{"formula": "an isolated pair of neutral Nb and Lu atoms", "case": "lowest electronic state found, classical scattering by the repulsive part of the potential, Lu striking Nb at rest, by laboratory energy", "xc": "scalar-relativistic r2SCAN", "remark": "not checked against measurements", "Sn at 288 eV [eV Å²]": 622, "Sn at 865 eV [eV Å²]": 1230, "Sn at 2883 eV [eV Å²]": 2400, "Sn at 8650 eV [eV Å²]": 4040}
{"formula": "single gas-phase pair of neutral Ne and Ba atoms", "case": "lowest electronic state found, classical scattering, repulsive part of the potential, Ba projectile on a stationary Ne target, lab-frame energy", "xc": "scalar-relativistic r2SCAN", "remark": "not checked against measurements", "Sn at 781 eV [eV Å²]": 624, "Sn at 2342 eV [eV Å²]": 1120, "Sn at 7805 eV [eV Å²]": 1870}
{"formula": "single gas-phase pair of neutral C and Rh atoms", "case": "lowest electronic state found, classical scattering, repulsive part of the potential, C projectile on a stationary Rh target, lab-frame energy", "xc": "scalar-relativistic r2SCAN", "remark": "not checked against measurements", "Sn at 112 eV [eV Å²]": 47.7, "Sn at 335 eV [eV Å²]": 89.6, "Sn at 1117 eV [eV Å²]": 145, "Sn at 3350 eV [eV Å²]": 192}
{"formula": "single gas-phase pair of neutral S and Kr atoms", "case": "lowest electronic state found, classical scattering, repulsive part of the potential, S projectile on a stationary Kr target, lab-frame energy", "xc": "scalar-relativistic r2SCAN", "remark": "not checked against measurements", "Sn at 138 eV [eV Å²]": 219, "Sn at 415 eV [eV Å²]": 385, "Sn at 1383 eV [eV Å²]": 612, "Sn at 4148 eV [eV Å²]": 870}
{"formula": "single gas-phase pair of neutral V and Te atoms", "case": "lowest electronic state found, classical scattering, repulsive part of the potential, Te projectile on a stationary V target, lab-frame energy", "xc": "scalar-relativistic r2SCAN", "remark": "not checked against measurements", "Sn at 350 eV [eV Å²]": 668, "Sn at 1051 eV [eV Å²]": 1230, "Sn at 3505 eV [eV Å²]": 2110, "Sn at 10515 eV [eV Å²]": 3270}
{"formula": "single gas-phase pair of neutral Be and Ga atoms", "case": "lowest electronic state found, classical scattering, repulsive part of the potential, Ga projectile on a stationary Be target, lab-frame energy", "xc": "scalar-relativistic r2SCAN", "remark": "not checked against measurements", "Sn at 874 eV [eV Å²]": 330, "Sn at 2621 eV [eV Å²]": 520, "Sn at 8737 eV [eV Å²]": 726, "Sn at 26210 eV [eV Å²]": 850}
{"formula": "single gas-phase pair of neutral Na and Si atoms", "case": "lowest electronic state found, classical scattering, repulsive part of the potential, Na projectile on a stationary Si target, lab-frame energy", "xc": "scalar-relativistic r2SCAN", "remark": "not checked against measurements", "Sn at 182 eV [eV Å²]": 212, "Sn at 546 eV [eV Å²]": 359, "Sn at 1819 eV [eV Å²]": 505, "Sn at 5456 eV [eV Å²]": 600}
{"formula": "an isolated pair of neutral Ru and Sb atoms", "case": "lowest electronic state found, classical scattering by the repulsive part of the potential, Sb striking Ru at rest, by laboratory energy", "xc": "scalar-relativistic r2SCAN", "remark": "not checked against measurements", "Sn at 220 eV [eV Å²]": 584, "Sn at 661 eV [eV Å²]": 1130, "Sn at 2205 eV [eV Å²]": 2090, "Sn at 6614 eV [eV Å²]": 3440}
{"formula": "an isolated pair of neutral Br and Tc atoms", "case": "lowest electronic state found, classical scattering by the repulsive part of the potential, Tc striking Br at rest, by laboratory energy", "xc": "scalar-relativistic r2SCAN", "remark": "not checked against measurements", "Sn at 223 eV [eV Å²]": 510, "Sn at 668 eV [eV Å²]": 976, "Sn at 2225 eV [eV Å²]": 1750, "Sn at 6676 eV [eV Å²]": 2760}
{"formula": "single gas-phase pair of neutral O and In atoms", "case": "lowest electronic state found, classical scattering, repulsive part of the potential, In projectile on a stationary O target, lab-frame energy", "xc": "scalar-relativistic r2SCAN", "remark": "not checked against measurements", "Sn at 818 eV [eV Å²]": 523, "Sn at 2453 eV [eV Å²]": 921, "Sn at 8177 eV [eV Å²]": 1530, "Sn at 24530 eV [eV Å²]": 2100}
{"formula": "an isolated pair of neutral Na and Ru atoms", "case": "lowest electronic state found, classical scattering by the repulsive part of the potential, Na striking Ru at rest, by laboratory energy", "xc": "scalar-relativistic r2SCAN", "remark": "not checked against measurements", "Sn at 123 eV [eV Å²]": 126, "Sn at 368 eV [eV Å²]": 218, "Sn at 1227 eV [eV Å²]": 360, "Sn at 3682 eV [eV Å²]": 510}
{"formula": "single gas-phase pair of neutral H and B atoms", "case": "lowest electronic state found, classical scattering, repulsive part of the potential, H projectile on a stationary B target, lab-frame energy", "xc": "scalar-relativistic r2SCAN", "remark": "not checked against measurements", "Sn at 109 eV [eV Å²]": 6.00, "Sn at 328 eV [eV Å²]": 5.54, "Sn at 1093 eV [eV Å²]": 3.79}
{"formula": "single gas-phase pair of neutral Y and Ir atoms", "case": "lowest electronic state found, classical scattering, repulsive part of the potential, Ir projectile on a stationary Y target, lab-frame energy", "xc": "scalar-relativistic r2SCAN", "remark": "not checked against measurements", "Sn at 316 eV [eV Å²]": 657, "Sn at 949 eV [eV Å²]": 1340, "Sn at 3162 eV [eV Å²]": 2630, "Sn at 9486 eV [eV Å²]": 4380}
{"formula": "single gas-phase pair of neutral N and Tl atoms", "case": "lowest electronic state found, classical scattering, repulsive part of the potential, Tl projectile on a stationary N target, lab-frame energy", "xc": "scalar-relativistic r2SCAN", "remark": "not checked against measurements", "Sn at 1559 eV [eV Å²]": 572, "Sn at 4677 eV [eV Å²]": 1030, "Sn at 15591 eV [eV Å²]": 1760, "Sn at 46774 eV [eV Å²]": 2510}
{"formula": "single gas-phase pair of neutral Rb and Cd atoms", "case": "lowest electronic state found, classical scattering, repulsive part of the potential, Rb projectile on a stationary Cd target, lab-frame energy", "xc": "scalar-relativistic r2SCAN", "remark": "not checked against measurements", "Sn at 176 eV [eV Å²]": 434, "Sn at 528 eV [eV Å²]": 812, "Sn at 1760 eV [eV Å²]": 1530, "Sn at 5281 eV [eV Å²]": 2390}
{"formula": "single gas-phase pair of neutral Zn and Se atoms", "case": "lowest electronic state found, classical scattering, repulsive part of the potential, Se projectile on a stationary Zn target, lab-frame energy", "xc": "scalar-relativistic r2SCAN", "remark": "not checked against measurements", "Sn at 221 eV [eV Å²]": 401, "Sn at 662 eV [eV Å²]": 767, "Sn at 2208 eV [eV Å²]": 1450, "Sn at 6624 eV [eV Å²]": 2230}
{"formula": "an isolated pair of neutral P and Br atoms", "case": "lowest electronic state found, classical scattering by the repulsive part of the potential, Br striking P at rest, by laboratory energy", "xc": "scalar-relativistic r2SCAN", "remark": "not checked against measurements", "Sn at 358 eV [eV Å²]": 541, "Sn at 1074 eV [eV Å²]": 926, "Sn at 3580 eV [eV Å²]": 1510, "Sn at 10739 eV [eV Å²]": 2120}
{"formula": "single gas-phase pair of neutral Nb and Cs atoms", "case": "lowest electronic state found, classical scattering, repulsive part of the potential, Nb projectile on a stationary Cs target, lab-frame energy", "xc": "scalar-relativistic r2SCAN", "remark": "not checked against measurements", "Sn at 170 eV [eV Å²]": 477, "Sn at 510 eV [eV Å²]": 894, "Sn at 1699 eV [eV Å²]": 1600, "Sn at 5097 eV [eV Å²]": 2580}
{"formula": "single gas-phase pair of neutral Zr and Sn atoms", "case": "lowest electronic state found, classical scattering, repulsive part of the potential, Zr projectile on a stationary Sn target, lab-frame energy", "xc": "scalar-relativistic r2SCAN", "remark": "not checked against measurements", "Sn at 177 eV [eV Å²]": 466, "Sn at 531 eV [eV Å²]": 869, "Sn at 1768 eV [eV Å²]": 1610, "Sn at 5305 eV [eV Å²]": 2590}
{"formula": "single gas-phase pair of neutral Rb and Lu atoms", "case": "lowest electronic state found, classical scattering, repulsive part of the potential, Lu projectile on a stationary Rb target, lab-frame energy", "xc": "scalar-relativistic r2SCAN", "remark": "not checked against measurements", "Sn at 305 eV [eV Å²]": 688, "Sn at 914 eV [eV Å²]": 1290, "Sn at 3047 eV [eV Å²]": 2390, "Sn at 9141 eV [eV Å²]": 3990}
{"formula": "single gas-phase pair of neutral H and Br atoms", "case": "lowest electronic state found, classical scattering, repulsive part of the potential, H projectile on a stationary Br target, lab-frame energy", "xc": "scalar-relativistic r2SCAN", "remark": "not checked against measurements", "Sn at 101 eV [eV Å²]": 2.29, "Sn at 304 eV [eV Å²]": 3.02, "Sn at 1013 eV [eV Å²]": 3.51, "Sn at 3038 eV [eV Å²]": 3.36}
{"formula": "single gas-phase pair of neutral V and As atoms", "case": "lowest electronic state found, classical scattering, repulsive part of the potential, As projectile on a stationary V target, lab-frame energy", "xc": "scalar-relativistic r2SCAN", "remark": "not checked against measurements", "Sn at 247 eV [eV Å²]": 447, "Sn at 741 eV [eV Å²]": 820, "Sn at 2471 eV [eV Å²]": 1380, "Sn at 7412 eV [eV Å²]": 2080}
{"formula": "single gas-phase pair of neutral Sc and In atoms", "case": "lowest electronic state found, classical scattering, repulsive part of the potential, Sc projectile on a stationary In target, lab-frame energy", "xc": "scalar-relativistic r2SCAN", "remark": "not checked against measurements", "Sn at 139 eV [eV Å²]": 254, "Sn at 417 eV [eV Å²]": 450, "Sn at 1392 eV [eV Å²]": 792, "Sn at 4175 eV [eV Å²]": 1200}
{"formula": "single gas-phase pair of neutral Ar and Co atoms", "case": "lowest electronic state found, classical scattering, repulsive part of the potential, Co projectile on a stationary Ar target, lab-frame energy", "xc": "scalar-relativistic r2SCAN", "remark": "not checked against measurements", "Sn at 248 eV [eV Å²]": 362, "Sn at 743 eV [eV Å²]": 641, "Sn at 2475 eV [eV Å²]": 1140, "Sn at 7426 eV [eV Å²]": 1630}